Simulation summary

gaseous Te(OEt)2⁻, doublet, anion of: diethoxotellurium; ωB97X-D3(BJ); vibrational zero-point energy: 3.755 eV
copper (Cu) in Fm3̄m, No. 225, interstitial-interstitial C–H complex, supercell, N_sites = 108; DFT-r2SCAN; distance between the carbon and hydrogen atoms in the most energetically favorable arrangement found: 4.38 Å
amorphous InGaZnO₄ (a-InGaZnO₄), O atom (neighbours Ga at 1.84 Å (which has 3 O), In at 2.14 Å (6 O), In at 2.28 Å (6 O); 2.87 Å from the defect) at an O vacancy (charge +1; the missing O was bonded to 2 Ga and 1 Zn; nearest metals Ga at 1.8 Å, Ga at 1.8 Å, Zn at 2.4 Å, Ga at 3.9 Å and In at 3.9 Å); LAK on r2SCAN geometries (remark: a learned potential made the glass; this form is never the stable one in HSE06); s contribution to the local spin moment in the PAW sphere: 0.004 electrons; p-projected spin density integrated over the atomic PAW sphere: 0.077 electrons
free pair of neutral selenium and lanthanum atoms, lowest state identified, atoms colliding head-on, vs. initial relative kinetic energy; scalar-relativistic MP2 (remark: not checked against measurements; less sure, as one determinant describes the pair poorly); turning-point distance for a collision energy of 30 eV: 1.508 Å; turning-point distance for a collision energy of 1000 eV: 0.684 Å
Ti₃Rh₅ in Pbam, No. 55, r2SCAN cell and atomic positions, with b > a > c; r2SCAN+SOC; mean Fermi velocity vF: 3.53 ×10⁵ m/s
monoclinic (P21/c) ZrO₂ where La occupies 6.25% of the cation sites and F occupies 3.12% of the anion sites, zero stress, one Zr₃₀La₂O₆₂F₂ special quasirandom structure (SQS); r2SCAN+rVV10; mean qB(La): 2.16 e; mean qB(Zr): 2.68 e; mean qB(O): -1.34 e; mean qB(F): -0.80 e
CH₃OH* → CH₃* + OH* on TaN(101̄1) (ε phase, N-term.); optB88-vdW//rev-vdW-DF2 (remark: not checked against measurements); reaction energy for separately adsorbed reactants and products: -2.19 eV
amorphous Al₂O₃ film surface with an areal OH density of 7.2/nm², reaction O-H* + MoO2Cl2 → O-MoO2Cl* + HCl at a full inhibitor layer of ethanethiol (bound by EtSH + OH* → C2H5S* + H2O; 4.5 per nm²), supercell area of 1.11 nm²; HSE06-D3(BJ)//r2SCAN+rVV10 (remark: not checked against measurements; one patch of a glass that a learned potential made; the slab has a lower form); reaction energy to the adsorbed products, relative to the separated reactants: -0.49 eV
zinc-blende SiGe in F-43m, B on Si's site next to a vacancy of Si, an ordered alloy, charge -1, spin 1, about Cs symmetry, nucleus: Ge with 3 Si at 2.42 Å, with the most spin; DD-PBE0 on HSE06 geometries; net unpaired spin inside the atomic Voronoi polyhedron: 0.293 electrons
barium-doped HfO₂, monoclinic P21/c polymorph, 3.12% cation-site substitution, 1.56% of O sites vacant as compensation, in-plane cell vectors of the polar phase's (001) plane scaled by +2% biaxial strain, own orientation of lowest energy, one special quasi-random Hf₃₁BaO₆₃ cell; DFT-r2SCAN (remark: not checked against measurements); mean static dielectric constant at fixed strain: 18.0; strain-clamped static permittivity along the film normal, with both the long axis and the twofold axis in the plane of the film: 20.1; ε∞ (mean): 4.52; lowest principal static dielectric constant at constant strain: 15.3; intermediate principal static dielectric constant at constant strain: 18.5; maximum principal value of the clamped static dielectric tensor (constant strain): 20.2
the aqueous oxidation of the Si-H bond of Si(OSiH3)(SiH3)2-H (a cluster model of silicon's native oxide) by HO2⁻, 3 further explicit waters, etchant at 1 mol/L, multistep oxidation; ωB97M-V/SMD//B3LYP-D4 (remark: this method missed its lab check); relative Gibbs energy of the pre-reactive complex (25 °C, separated reactants as zero): 21.2 kJ mol⁻¹; Gibbs free energy of the intermediate (adduct) relative to the separated reactants at 25 °C: -6.9 kJ mol⁻¹; ΔG of the product complex vs. separated reactants (25 °C): -447.2 kJ mol⁻¹
single-layer PtSe₂ stacked on polar single-layer Ga₂Se₃ with the α-In₂Se₃ structure, 1×1/1×1 stacking, polar layer strained to match, polarization pointing toward PtSe₂ on its tetrahedral side; rev-vdW-DF2 (remark: not checked against measurements); interlayer binding energy: 18.10 meV/Å²; interlayer separation measured between the facing planes of atoms: 3.020 Å; electrostatic potential jump across the slab, top minus bottom vacuum: 0.890 V
TiN(100) (clean surface), reaction SiMe2(tBu)(NMe2) → SiMe2(tBu)* + NMe2* (SiMe2(tBu)(NMe2) = (tert-butyl)(dimethylamino)dimethylsilane), supercell area of 1.16 nm²; r2SCAN+rVV10; Bader partial charge on the reacting Ti atom in the transition-state structure: 1.97 e; Bader partial charge on the reacting Si atom in the transition-state structure: 2.13 e; Bader partial charge on the reacting N atom in the transition-state structure: -1.13 e
CF₂O on the (0001) surface of cobalt; rev-vdW-DF2 (remark: this method missed its lab check); Ead (negative = bound): -0.51 eV; formation energy referenced to gas-phase H₂O, CH₄, HF and H₂: 2.25 eV
amorphous Ga-Zn oxide (Ga:Zn = 1:5), Zn atom (with a share of the trapped electrons; neighbours O at 1.88, 1.99 and 2.09 Å; nearest metal Zn at 2.49 Å; 1.83 Å from the defect) at an O vacancy (charge 0; the missing O was bonded to 1 Ga and 3 Zn; nearest metals Zn at 1.3 Å, Zn at 1.6 Å, Zn at 1.8 Å, Ga at 2.3 Å and Zn at 3.3 Å); HSE06 ΔSCF on r2SCAN geometries (remark: not checked against measurements; a learned potential made the glass); Zn 2p core-level shift (CLS) from the mean Zn binding energy in the pristine film: -0.32 eV
free pair of neutral niobium and antimony atoms, lowest electronic state found, interaction energy divided by the bare nuclear Coulomb repulsion; scalar-relativistic r2SCAN (remark: not checked against measurements); interatomic screening function at 2.4 Å separation: -0.000190